{"compound": "AgNiCa", "space_group": "Imma", "method": "r²SCAN", "density [g/cm³]": 6.254, "mean distance to the nearest neighbour [Å]": 2.779, "lattice constant a [Å]": 5.305, "lattice constant b [Å]": 5.572, "lattice constant c [Å]": 7.424, "mean distance from the Ni site to its 6 nearest neighbours [Å]": 2.666}
{"compound": "HgSnSrO2Br2", "space_group": "Cm", "method": "r²SCAN", "density [g/cm³]": 6.140, "mean distance to the nearest neighbour [Å]": 2.445, "lattice constant a [Å]": 11.91, "lattice constant b [Å]": 3.966, "lattice constant c [Å]": 8.198, "β of the conventional cell [°]": 123.2}
{"compound": "Bi2AlO4F", "space_group": "C2/m", "method": "r²SCAN", "density [g/cm³]": 7.483, "mean distance to the nearest neighbour [Å]": 2.073, "lattice constant a [Å]": 9.662, "lattice constant b [Å]": 3.202, "β of the conventional cell [°]": 120.4, "mean distance from the Al site to its 6 nearest neighbours [Å]": 1.979}
{"compound": "Cs2LiGaCl6", "space_group": "P-3m1", "method": "r²SCAN", "density [g/cm³]": 3.337, "mean distance to the nearest neighbour [Å]": 2.647, "lattice constant a [Å]": 7.246, "lattice constant c [Å]": 6.076, "mean distance from the Ga site to its 6 nearest neighbours [Å]": 2.383}
{"compound": "MgI2", "space_group": "R-3m", "method": "r²SCAN+D3(BJ)", "density [g/cm³]": 4.476, "mean distance to the nearest neighbour [Å]": 2.917, "lattice constant a [Å]": 4.149, "lattice constant c [Å]": 20.76, "mean distance from the I site to its 3 nearest neighbours [Å]": 2.917, "lab value": "MgI2 (P-3m1): density = 4.43 g/cm³ (298 K)"}
{"compound": "ZnMgLi2Rb2Se4", "space_group": "C222", "method": "r²SCAN", "density [g/cm³]": 3.870, "mean distance to the nearest neighbour [Å]": 2.749, "lattice constant a [Å]": 5.973, "lattice constant b [Å]": 14.20, "lattice constant c [Å]": 5.975, "mean distance from Zn to its 4 nearest neighbours [Å]": 2.512}
{"compound": "InAg2Ca", "space_group": "P4/mmm", "method": "r²SCAN", "density [g/cm³]": 6.917, "mean distance to the nearest neighbour [Å]": 3.101, "lattice constant a [Å]": 4.670, "lattice constant c [Å]": 4.080, "mean distance from the Ag site to its 12 nearest neighbours [Å]": 3.168}
{"compound": "CdZn5S4Te2", "space_group": "P3m1", "method": "r²SCAN", "density [g/cm³]": 4.892, "mean distance to the nearest neighbour [Å]": 2.415, "lattice constant a [Å]": 4.015, "lattice constant c [Å]": 20.01, "mean distance from the Cd site to its 4 nearest neighbours [Å]": 2.741}
{"compound": "Sn3S2Se4", "space_group": "P3m1", "method": "r²SCAN+D3(BJ)", "density [g/cm³]": 5.396, "mean distance to the nearest neighbour [Å]": 2.655, "lattice constant a [Å]": 3.770, "lattice constant c [Å]": 18.41, "mean distance from the Sn site to its 6 nearest neighbours [Å]": 2.665}
{"compound": "NbVCN", "space_group": "P4/nmm", "method": "GGA-PBEsol", "density [g/cm³]": 7.217, "mean distance to the nearest neighbour [Å]": 2.056, "lattice constant a [Å]": 3.017, "lattice constant c [Å]": 8.590, "mean distance from the Nb site to its 6 nearest neighbours [Å]": 2.162}
{"compound": "YAl2", "space_group": "P6/mmm", "method": "GGA-PBEsol", "density [g/cm³]": 3.872, "mean distance to the nearest neighbour [Å]": 2.788, "lattice constant a [Å]": 4.531, "lattice constant c [Å]": 3.447, "mean distance from the Al site to its 3 nearest neighbours [Å]": 2.616, "lab value": "YAl2 (Fd-3m): density = 3.933 g/cm³ (X-ray density)"}
{"compound": "ZnHgMg2Te3Se", "space_group": "Pm", "method": "r²SCAN", "density [g/cm³]": 5.196, "mean distance to the nearest neighbour [Å]": 2.647, "lattice constant a [Å]": 6.254, "lattice constant b [Å]": 4.453, "lattice constant c [Å]": 8.909, "β of the conventional cell [°]": 90.17}